Computed values

## F2 adsorbed on bare TiN(111), ending in Ti, coverage 1.08 per nm², reacted: split into 2 × F (on Ti), 1 F-F bond opened
vdW-DF2 results
remark: the program warned about an electronic state
length of the shortest adsorbate-to-surface F-Ti bond: 2.16 Å